First-principles data

Formula  Symmetry  System  Functional  Remark  Result
Mo3SnTe8  Pm  sheet, 1 layer  PBE+D3(BJ)  -  energy of formation -0.06 eV/atom
Cd4Hg2SSe5  P3m1  neutral Cd vacancy (site 4 of 4), 36-atom cell  DFT-PBE  doubtful  net spin moment of the cell 0.420 μB; largest spin moment on one atom 0.047 μB
L10 NiMn  P4/mmm, No. 123  -  DFT (r2SCAN)  -  net moment 2.36 μB/atom
C1 Cd1 Se1 Zr1 (11-20) surface  P3m1, No. 156  8.0 Å slab  PBE0@PBE  -  ionization energy 5.27 eV